Formula; Case; Functional; Remark; Result
a-InGaZnO4 (6.9 OH/nm²); "reaction O-H* + Ru(EtCp)2 → O-Ru(EtCp)* + EtCpH (Ru(EtCp)2 = bis(ethylcyclopentadienyl)ruthenium) at a full inhibitor layer of aniline (bound by aniline + OH* → C6H6N* + H2O; 4.3 per nm²), less one molecule per cell,, 1.16 nm² cell"; HSE06-D3(BJ)//r2SCAN+rVV10; "not checked against measurements; a spectator ligand has slipped on or left its metal; crowded by its periodic images; from a constrained structure, not a true saddle; one patch of a glass that a learned potential made; the slab has a lower form"; activation energy Ea referenced to the adsorbed state 3.96 eV
pristine amorphous Al2O3; "reaction [C6H6N]* + Ru(tmm)(CO)3 → [C6H6N]Ru(tmm)(CO)2* + CO (Ru(tmm)(CO)3 = tricarbonyl(trimethylenemethane)ruthenium) at a full inhibitor layer of aniline (bound by aniline → C6H6N* + H*; 2.7 per nm²), 1.11 nm² cell"; ωB97M-V//r2SCAN+rVV10; "not checked against measurements; an unconfirmed saddle; one patch of a glass that a learned potential made"; "transition-state energy relative to the separated reactants 1.05 eV; activation energy Ea referenced to the adsorbed state 2.16 eV"
clean W(110); "reaction [C4H9S]* + Si(OH)(OtBu)3 → OH* + [C4H9S]Si(OtBu)3 (Si(OH)(OtBu)3 = tris(tert-butoxy)(hydroxy)silane) at a full inhibitor layer of butanethiol (bound by BuSH → C4H9S* + ½ H2; 6.1 per nm²), less one molecule per cell,, 1.48 nm² cell, gas at 10 Pa"; transition-state theory on optB88-vdW//r2SCAN+rVV10; "not checked against measurements; a surface atom is drawn up, over an unknown barrier; an inhibitor lifts off the surface, over an unknown barrier; from a constrained structure, not a true saddle; the reference layer relaxed to a lower form; with estimated vibrations"; log10(k/s⁻¹) from the adsorbed state at 250 °C -72.8
clean Ru(0001); "reaction Ru(EtCp)2 → C14H17Ru* + H* (by C-H scission; Ru(EtCp)2 = bis(ethylcyclopentadienyl)ruthenium) at a full inhibitor layer of benzoic acid (bound by PhCOOH → C7H5O2* + ½ H2; 1.9 per nm²), less one molecule per cell,, 1.57 nm² cell"; r2SCAN+rVV10; "an unconfirmed saddle; the inhibitors move aside, over an unknown barrier"; "TS bond length of the reacting C–H pair 1.43 Å; TS bond length of the reacting H–Ru pair 1.72 Å; TS bond length of the reacting C–Ru pair 2.09 Å"
clean TiN(100) surface; "reaction MoCl5 → MoCl4* + Cl* at a full inhibitor layer of p-toluidine (bound by toluidine → C7H8N* + ½ H2; 5.6 per nm²), less one molecule per cell,, 1.78 nm² cell, gas at 10 Pa"; transition-state theory on optB88-vdW//r2SCAN+rVV10; "not checked against measurements; each molecule is taken to wait as the bound ion; from a constrained structure, not a true saddle; the adsorbed precursor is ionized, so this holds only at about one per cell; the product can fall back, so it assumes a further step that takes 1 s; the top may be a constrained point on the way into the layer; with estimated vibrations"; "log10 of the net turnover frequency in s⁻¹ at 250 °C, neglecting competing reactions -17.7; log10 of the net turnover frequency in s⁻¹ at 400 °C, neglecting competing reactions -17.1; log10 of the net turnover frequency in s⁻¹ at 550 °C, neglecting competing reactions -16.7"
bare NiAl(110); "bis(ethylcyclopentadienyl)ruthenium adsorbed on a full inhibitor layer of aniline (bound by aniline → C6H6N* + ½ H2; 4.3 per nm²), 0.92 nm² cell, gas at 10 Pa"; transition-state theory on optB88-vdW//r2SCAN+rVV10; "not checked against measurements; with estimated vibrations"; log10 of the equilibrium site occupancy (fraction of sites) by the intact molecule at 250 °C, neglecting reactions -5.4
methylated amorphous SiO2 (a model of SiOCH), with 2.8 Si-CH3 and 1.4 OH per nm²; reaction O-H* + Mn(iPr-amd)2 → O-Mn(iPr-amd)* + HiPr-amd (Mn(iPr-amd)2 = bis(N,N'-diisopropylacetamidinato)manganese), 1.45 nm² cell, gas at 10 Pa; transition-state theory on r2SCAN+rVV10; "this method missed its lab check on sticking probabilities; an upper limit; no saddle was found; one patch of a glass that a learned potential made; the slab may have a lower form"; "log10 of the net turnover frequency in s⁻¹ at 150 °C, neglecting competing reactions 4.1; log10 of the net turnover frequency in s⁻¹ at 250 °C, neglecting competing reactions 4.1; log10 of the net turnover frequency in s⁻¹ at 350 °C, neglecting competing reactions 4.0; log10 of the net turnover frequency in s⁻¹ at 450 °C, neglecting competing reactions 4.0"
a-HfO2 (6.7 OH/nm²); "reaction O-[C3H9Si]* + InCp → O-In* + [C3H9Si]C5H5 (InCp = (cyclopentadienyl)indium) at a full inhibitor layer of (dimethylamino)trimethylsilane (bound by SiMe3(NMe2) + H* → SiC3H9* + C2H7N; 2.5 per nm²), less one molecule per cell,, 1.19 nm² cell"; r2SCAN+rVV10; one patch of a glass that a learned potential made; "TS bond length of the reacting Si–C pair 2.07 Å; TS bond length of the reacting In–O pair 2.35 Å; TS bond length of the reacting Si–O pair 1.99 Å; TS In–C distance (reacting, shortest of 5) 3.05 Å; longest reacting In–C distance at the TS (of 5) 3.77 Å"
disordered RuO2 layer on Ru(0001), with 3.8 OH per nm² (a model of ruthenium's native oxide), carrying the product of O-H* + RuO4 → O-RuO3(OH)*; reaction RuO3(OH)* + H2 → RuHO2(OH)2*, 1.57 nm² cell, gas at 10 Pa; transition-state theory on rev-vdW-DF2//r2SCAN+rVV10; "not checked against measurements; its electronic state is in doubt; one patch of a glass that a learned potential made; the product can fall back, so it assumes a further step that takes 1 s; the reference surface relaxed to a lower form; the surface rearranged as it relaxed; with estimated vibrations"; "log10 of the net turnover frequency in s⁻¹ at 150 °C, neglecting competing reactions -9.8; log10 of the net turnover frequency in s⁻¹ at 250 °C, neglecting competing reactions -9.5; log10 of the net turnover frequency in s⁻¹ at 350 °C, neglecting competing reactions -9.6; log10 of the net turnover frequency in s⁻¹ at 450 °C, neglecting competing reactions -9.7"
clean Cu(110); "reaction [C6H5N]H* + Hf(NMe2)4 → [C6H5N]Hf(NMe2)3* + HNMe2 (Hf(NMe2)4 = tetrakis(dimethylamido)hafnium) at a full inhibitor layer of aniline (bound by aniline → C6H6N* + ½ H2; 3.7 per nm²), 1.08 nm² cell, gas at 10 Pa"; transition-state theory on rev-vdW-DF2//r2SCAN+rVV10; "not checked against measurements; a lower path may exist; an unconfirmed saddle; with estimated vibrations"; log10(k/s⁻¹) from the adsorbed state at 250 °C -7.8
amorphous MoO3 with 4.1 × 10¹⁴ OH/cm² (model of Mo native oxide); "reaction [C2H3O2]* + MoCl5 → Cl* + [C2H3O2]MoCl4* at a full inhibitor layer of acetic acid (bound by AcOH + OH* → C2H3O2* + H2O; 4.1 per nm²), 1.46 nm² cell"; optB88-vdW//r2SCAN+rVV10; "not checked against measurements; a structure isn't fully relaxed; from a constrained structure, not a true saddle; one patch of a glass that a learned potential made; the reference layer relaxed to a lower form"; "transition-state energy relative to the separated reactants 0.05 eV; activation energy Ea referenced to the adsorbed state 1.25 eV"
clean Mo(110); "reaction MoO2Cl2 → MoO2Cl2* (between the inhibitors) at a full inhibitor layer of octylphosphonic acid (bound by OctPO3H2 → PC8H18O3* + ½ H2; 5.9 per nm²), less one molecule per cell,, 1.54 nm² cell, gas at 10 Pa"; transition-state theory on rev-vdW-DF2//r2SCAN+rVV10; "not checked against measurements; a product has no bond to the surface, and might desorb; from a constrained structure, not a true saddle; other bonds change too; the reference layer relaxed to a lower form; the top may be a constrained point on the way into the layer; with estimated vibrations"; "log10 of the net turnover frequency in s⁻¹ at 250 °C, neglecting competing reactions -8.1; log10 of the net turnover frequency in s⁻¹ at 400 °C, neglecting competing reactions -6.5; log10 of the net turnover frequency in s⁻¹ at 550 °C, neglecting competing reactions -5.4"
Si0.5Ge0.5(100), with OH on each dimer's Si and H on its Ge, on alternate sides of the row; reaction O-H* + MoOCl4 → O-MoOCl3* + HCl, 1.22 nm² cell, gas at 10 Pa; transition-state theory on rev-vdW-DF2//r2SCAN+rVV10; "this method missed its lab check on sticking probabilities; an electron probably moves on adsorption; one random arrangement of the alloy"; "activation energy of the reaction from the adsorbed state, from the local Arrhenius slope at 250 °C 0.72 eV; log10(k/s⁻¹) from the adsorbed state at 250 °C 5.0"
Si(110) fully terminated by H, one per topmost Si atom, versus a-SiO2 bearing 4.1 OH nm⁻²; initial uptake of Ge2H6 with no inhibitor, precursor at 10 Pa; transition-state theory on rev-vdW-DF2//r2SCAN+rVV10 (no better than guessing on published processes); "this method missed its lab check on sticking probabilities; first steps on ideal surfaces, not a film's selectivity; one patch of a glass that a learned potential made; the slab has a lower form; this approach missed its lab check on selectivity; uptake on H-terminated Si(110) is rough"; "log10 of the uptake rate on H-terminated Si(110) over that on SiO2 at 400 °C -5.9; log10 of the uptake rate on H-terminated Si(110) over that on SiO2 at 500 °C -5.0; log10 of the uptake rate on H-terminated Si(110) over that on SiO2 at 600 °C -4.3"
amorphous Si3N4 with F and NH surface densities of 4.3 and 4.3 nm⁻², respectively; tetrakis(tert-butoxo)hafnium adsorbed, 1.16 nm² cell, gas at 10 Pa; transition-state theory on optB88-vdW//r2SCAN+rVV10; "not checked against measurements; crowded by its periodic images; one patch of a glass that a learned potential made; the slab has a lower form"; log10 of the equilibrium site occupancy (fraction of sites) by the intact molecule at 250 °C, neglecting reactions -2.1